Computed values

orthorhombic Ba2TiS4 (space group Pnma, No. 62) was studied in HSE, where its computed band gap equals 3.0 eV.
Within derived from the RPA on the volume (on r2SCAN's orbitals), trigonal ordered WTe0.5S1.5 (space group P3m1, No. 156) is found to have a density by the RPA of 8.40 g/cm³.
the (0001) Ni2In-type Rb2S surface (space group P63/mmc, No. 194) was studied in r²SCAN (remark: perhaps lowered by a distortion), where its surface energy equals 0.2 J/m2.
the (0001) trigonal Ti3NbIn2N2 surface (space group P3m1, No. 156) was studied in r²SCAN, where its surface energy equals 1.8 J/m2.
monoclinic AlTiTaO6 (space group Pc, No. 7) was studied in r²SCAN, where its volume equals 10 Å³/atom.
Within r²SCAN, the (331) cubic Li6O(AsO4)Br surface (space group F-43m, No. 216) is found to have a surface energy of 0.7 J/m2.
tetragonal CuAl2AsSe2 (space group I-4m2, No. 119) was studied in r²SCAN, where its shear modulus equals 35 GPa and its Young's modulus equals 90 GPa.
orthorhombic YPdZn (space group Pnma, No. 62) (non-spin-polarized) was studied in r²SCAN, where its density equals 7.44 g/cm³, its cohesive energy equals 4.00 eV/atom and its states at Fermi level equals 0.468 per eV per atom.